First-principles data

At the TASK level, the B-for-C substitution in the near-interface region of SiO$_2$ on polar-oriented 4H-SiC (3.8 Å into the 4H-SiC from interface 1, the Si face, (0001), of 4H-SiC against SiO2) (remark: one site in one model; one charge is only metastable; the same calculation in HSE06 missed its lab check) shows a position of the +1/0 charge transition level relative to the valence-band maximum of 4H-SiC of -0.16 eV.